Computed values

At the DFT (r2SCAN) level, Cu2Al9 (P21/c) (+6.75% shear strain between [010] and [100]) shows a mean nearest-neighbour distance of 2.485 Å, a minimum distance from Al to its nearest neighbors of 2.429 Å and a first-shell Al bond distance (max.) of 3.273 Å. At the DFT (r2SCAN) level, TaC (P63mc) (on the lattice of TaN) shows a mean nearest-neighbour distance of 2.041 Å and a mean C-site bond distance (CN = 4) of 2.058 Å. According to DFT-PBEsol, Pt5PdCo6 (Immm, No. 71) (+2.4% biaxial strain in the (001) plane, other dimensions held) has a mean nearest-neighbour distance of 2.650 Å, a minimum distance from Pd to its nearest neighbors of 2.659 Å and a first-shell Pd bond distance (max.) of 2.688 Å. According to DFT (r2SCAN), ZnAl2SnN4 (Pm, No. 6) (+2% biaxial strain in the (001) plane, other dimensions held) has a mean nearest-neighbour distance of 1.941 Å, a minimum distance from Al to its nearest neighbors of 1.893 Å and a first-shell Al bond distance (max.) of 2.035 Å.